At the OFR2 level, CrAl2 (space group P6/mmm) shows a volume of 13 Å³/atom.